Simulation summary

NiAs-type MgSe(11-20) slab, 11.5 Å thick / HISS+SOC / calculated bandgap 3.49 eV [experiment: bulk MgSe (zinc blende, F-43m): band gap 4.05 eV (300 K)]
orthorhombic SrThBr6 (No. 51) / HSE06+D3(BJ) / calculated bandgap 3.80 eV
orthorhombic KNaPdS2 (No. 36) / HSE06 / calculated bandgap 2.27 eV
hexagonal In2AlAs3(10-10) slab (No. 186), 3.6 Å thick / LDA / calculated bandgap 1.63 eV
hexagonal MnPtGe (No. 187) / LDA / calculated bandgap 0.00 eV
IrGa2O6 (Pnnm), (100) surface, 9.0 Å film / HSE06 / calculated bandgap 0.00 eV
TiWCu, (100)-oriented slab, slab thickness of about 8 Å, indexed in the ordered cell, Cu atoms nearest the surface replaced with Ni / HSE12s / calculated bandgap 0.00 eV
tetragonal ScRuPtSn(100) slab (No. 119), 4.3 Å thick / HSE06 / calculated bandgap 0.00 eV
monoclinic HgMgZn2Te4 (No. 6) / DSH / calculated bandgap 1.90 eV
rhombohedral InSb2Te4 (No. 166) / HSE06+D3(BJ) / calculated bandgap 0.00 eV
orthorhombic AuGaS2 (No. 72) / r2SCAN+D3(BJ) / calculated bandgap 0.92 eV
tetragonal Ba2VO4 (No. 139) / sX-LDA / calculated bandgap 3.02 eV
rhombohedral Rh3Co4 (No. 166) / PBEsol / calculated bandgap 0.00 eV
AgNiO2, (001)-oriented slab, slab thickness of about 7 Å, indexed in the ordered cell, Ag atoms nearest the surface replaced with Au / HSE06 / calculated bandgap 0.00 eV
tetragonal SnGe2(100) slab (No. 119), 8.4 Å slab, dangling bonds saturated with H / HSE12+SOC / calculated bandgap 1.26 eV
hexagonal CaCu2Al(10-10) slab (No. 194), 3.6 Å thick / r2SCAN+D3(BJ)-ATM / calculated bandgap 0.00 eV